{"formula": "Ge2As2Te5", "sg": "P-3m1", "case": "at p = 1 GPa", "xc": "GW (G₀W₀@PBE)", "calculated minimum direct energy gap [eV]": 0.317}
{"formula": "TiSiC2", "sg": "R3m", "case": "+1.6% uniaxial strain along [0001], other dimensions held", "xc": "PET-OMAD-S (machine-learned potential)", "softest optical mode frequency at q = 0 (negative if unstable) [cm-1]": 162.0}
{"formula": "HfTa2NbC4", "sg": "Cmmm", "case": "uniaxially strained by -1.5% along [100]", "xc": "PET-OMat-S (machine-learned potential)", "strain energy [meV/atom]": 3.264, "axial stress under uniaxial loading (tensile positive) [GPa]": -6.151}
{"formula": "CdHgZn2S4", "sg": "P3m1", "case": "(10-10)-plane biaxial strain: +2%, cell clamped out of plane", "xc": "Stillinger-Weber (force field)", "remark": "without LO-TO splitting", "top zone-centre optical mode [cm-1]": 426}
{"formula": "trigonal Te", "sg": "P3121", "case": "+2.25% shear strain between [1-100] and [11-20]", "xc": "DFT-LDA", "calculated energy gap [eV]": 0.00, "lab value": "unstrained Te (hexagonal, P3121): band gap 0.33 eV"}
{"formula": "InGaS2", "sg": "P-3m1", "case": "under biaxial strain of +1.5% in the (0001) plane", "xc": "GGA-PBE", "calculated energy gap [eV]": 0.71}
{"formula": "Cu3GeSe4", "case": "sheet", "xc": "GGA-PBE", "remark": "doubtful", "E_vac − EF [eV]": 4.89}
{"formula": "rocksalt ScP", "sg": "Fm-3m", "case": "at p = 12 GPa", "xc": "rSCAN", "DOS within ~0.2 eV of EF [states/eV per atom]": 0.111}
{"formula": "WN", "sg": "P-6m2", "case": "at the lattice parameters of TaN", "xc": "GGA-PBE", "remark": "without LO-TO splitting", "top zone-centre optical mode [cm-1]": 413}
{"formula": "CaIn2", "sg": "Fd-3m", "xc": "DFT-LDA", "mean atomic volume [A^3/atom]": 25.0}
{"formula": "NiCu2Al", "sg": "P2/m", "xc": "GGA-PBEsol", "softest optical mode frequency at q = 0 (negative if unstable) [cm-1]": 90.11}
{"formula": "Ba4Ni6WO16", "sg": "I-4m2", "xc": "PBE+U", "lattice parameter along the a axis [Å]": 9.885, "c-axis lattice parameter [Å]": 10.06}
{"formula": "SnGe2O6", "sg": "C2", "case": "under biaxial strain of +1.2% in the (001) plane", "xc": "GGA-PBE", "strain energy [meV/atom]": 0.412, "avg. in-plane stress (+ = tension) [GPa]": 0.611}
{"formula": "Ga3AlN2P2", "sg": "Cmm2", "xc": "PW91", "calculated energy gap [eV]": 0.00}
{"formula": "In3PAsSb", "sg": "Cm", "case": "under biaxial strain of +0.75% in the (001) plane", "xc": "optB88-vdW", "mean atomic volume [A^3/atom]": 31.3}
{"formula": "Ti2NbAl9", "sg": "C2/m", "xc": "r²SCAN", "DOS within ~0.4 eV of EF [states/eV per atom]": 0.333}